Computed values

* hexagonal InMg2N in P63/mmc: r2SCAN+rVV10 volume per atom 16.8 Å^3/atom
* cubic Ga8HfPt8Ta7 in F-43m: r2SCAN volume per atom 18.3 Å^3/atom
* monoclinic Cu3Ir8Li4Sb4Sc3Sn6Zr7 in P2: r2SCAN volume per atom 18.6 Å^3/atom
* orthorhombic CoO4V in Cmcm: r2SCAN volume per atom 10.6 Å^3/atom
* ε-Cu3Sb in Pmmn: r2SCAN volume per atom 14.6 Å^3/atom
* Mg13Zn13In2Te14Se14 in R3: HSEsol volume per atom 27.6 Å^3/atom
* monoclinic O10Ti3Zn4 in C2/c: HSE06 volume per atom 11.0 Å^3/atom
* monoclinic H2O4Te in P21/c: r2SCAN+D4 volume per atom 9.7 Å^3/atom
* monoclinic NaSbSe2 in C2/c: r2SCAN+rVV10 volume per atom 26.5 Å^3/atom
* hexagonal C8InNb16PbSi6 in P-62m: r2SCAN volume per atom 14.5 Å^3/atom
* HfB12 in Fm-3m: r2SCAN volume per atom 7.7 Å^3/atom
* W3C2 in P31m: r2SCAN volume per atom 11.7 Å^3/atom